Relaxed structures from a DFT study of the ligand transfer F* + SiCl4 → Cl* + SiFCl3, which hands Cl to the added Zr atom (originally bonded to 6 F) on β-ZrF4(100) with one added ZrF4 unit

They can include metastable forms and reference structures, such as a clean host or a free molecule. Learned potentials proposed many of the starting structures, and made any amorphous part.

A slab (Cl4F132SiZr33), relaxed in r2SCAN+rVV10 with the first 54 atoms held:
170
Lattice="12.5928 0 0 3.1541 12.1914 0 0 0 32.5" pbc="T T F"
F 8.293 0.229 6.013
F 3.203 1.425 6
F 3.574 6.325 6.014
F 11.076 7.521 6
F 10.513 4.226 6.604
F 6.764 6.041 6.618
F 5.794 10.322 6.604
F 14.638 12.137 6.617
F 1.495 4.386 6.896
F 9.369 10.482 6.896
F 5.878 0.895 7.079
F 13.751 6.991 7.079
F 4.005 3.724 7.285
F 11.879 9.819 7.285
Zr 4.113 1.719 7.613
Zr 2.83 5.574 7.57
Zr 11.987 7.815 7.613
Zr 10.704 11.67 7.57
F 10.845 2.102 8.087
F 6.126 8.197 8.088
F 8.74 5.354 8.188
F 4.021 11.45 8.188
F 11.486 5.972 8.32
F 6.767 12.068 8.32
F 4.787 5.819 8.4
F 12.66 11.915 8.4
Zr 11.532 0.152 8.48
Zr 10.416 4.125 8.471
Zr 6.812 6.248 8.48
Zr 5.697 10.221 8.471
F 7.436 0.999 9.049
F 2.662 2.151 9
F 2.717 7.094 9.049
F 10.536 8.247 9.001
F 0.376 1.393 9.327
F 5.309 2.244 9.284
F 8.855 3.015 9.265
F 12.305 3.808 9.312
F 6.688 4.335 9.289
F 8.249 7.488 9.327
F 13.182 8.34 9.285
F 4.135 9.111 9.265
F 7.586 9.904 9.312
F 14.561 10.431 9.289
F 2.225 4.56 9.396
F 10.1 10.656 9.396
F 10.72 0.757 10.428
Zr 7.088 2.545 10.386
Zr 1.327 2.974 10.4
F 10.132 5.055 10.414
F 6.001 6.853 10.428
Zr 2.369 8.641 10.386
Zr 9.201 9.069 10.4
F 5.413 11.15 10.414
F 14.062 7.058 11.436
F 11.019 9.439 11.418
F 6.197 0.977 11.455
F 1.84 1.194 11.456
F 8.641 1.626 11.483
F 3.097 3.36 11.491
F 5.617 3.499 11.547
F 8.037 4.028 11.467
F 9.711 7.303 11.454
F 3.924 7.739 11.51
F 3.32 10.139 11.477
F 8.678 10.736 11.54
F 12.289 2.455 11.565
F 13.41 4.637 11.557
F 7.55 8.558 11.554
F 13.514 9.58 11.567
Zr 9.383 5.385 12.332
F 7.491 6.173 12.307
F 12.228 0.096 12.352
Zr 10.608 1.467 12.364
F 10.303 3.485 12.368
Zr 5.89 7.559 12.37
F 5.582 9.594 12.417
Zr 4.67 11.486 12.35
F 5.086 5.703 12.81
F 11.392 5.686 12.767
F 6.676 11.81 12.765
F 13.001 11.783 12.778
F 10.596 11.335 13.005
Zr 12.154 9.924 13.125
F 4.627 1.795 13.183
Zr 4.302 3.809 13.171
F 2.684 5.179 13.204
Zr 13.394 5.992 13.178
F 12.452 7.895 13.191
Zr 8.693 12.091 13.17
F 9.366 6.724 13.947
F 2.22 7.436 13.858
F 10.434 9.023 13.853
F 1.498 0.614 13.989
F 9.286 1.802 13.965
F 2.626 2.799 13.984
F 6.264 3.634 14.036
F 13.057 4.024 14.038
F 8.658 4.331 14.011
F 4.634 7.947 14.05
F 7.135 7.891 14.034
F 8.347 10.202 14.025
F 6.905 1.224 14.062
F 11.796 1.842 14.085
F 14.007 9.768 14.129
F 3.886 10.408 14.076
F 4.877 0.227 15.146
Zr 0.976 2.305 15.13
Zr 7.845 2.757 15.144
F 4.184 4.463 15.124
F 12.839 6.259 15.109
Zr 8.887 8.4 15.088
Zr 3.053 8.803 15.119
F 11.895 10.816 15.091
F 10.722 7.664 15.871
F 9.627 3.144 16.124
F 3.519 6.946 16.109
F 0.204 0.681 16.24
F 8.277 0.934 16.237
F 2.647 1.423 16.223
F 1.923 3.809 16.233
F 13.993 8.22 16.205
F 7.298 9.185 16.174
F 9.705 9.988 16.231
F 6.101 2.312 16.283
F 7.484 4.373 16.419
F 8.329 6.92 16.423
F 15.043 10.412 16.439
F 12.169 3.066 16.489
F 4.645 9.189 16.476
Zr 3.354 5.112 17.046
Zr 11.174 11.193 17.007
Zr 4.536 1.197 17.051
F 5.416 5.496 17.144
Zr 12.377 7.228 17.147
F 12.11 9.401 17.171
F 6.852 11.48 17.229
F 11.478 5.395 17.278
F 14.072 5.921 17.333
F 6.287 0.046 17.429
F 4.056 3.176 17.465
F 13.08 11.766 17.656
Zr 6.122 9.695 17.882
Zr 15.166 11.816 17.903
Zr 10.706 3.482 17.969
Zr 7.315 5.808 17.97
F 6.227 7.629 17.994
F 4.507 11.217 18.032
F 9.185 4.906 18.224
F 10.611 7.634 18.349
F 11.756 1.531 18.462
F 9.318 2.326 18.612
F 8.086 9.597 18.606
F 13.095 7.645 18.844
F 10.513 10.441 18.811
F 4.387 1.082 18.927
F 3.476 5.349 18.908
F 8.298 7.085 19.283
F 6.703 4.75 19.395
F 11.572 4.003 19.574
F 14.931 10.999 19.575
F 5.592 9.563 19.679
Zr 9.627 8.705 19.821
F 11.217 8.996 20.801
F 10.186 6.642 20.936
Cl 12.969 6.066 21.659
Cl 8.245 9.204 21.659
Si 11.048 6.087 22.194
Cl 10.309 4.258 22.557
Cl 10.706 7.323 23.732
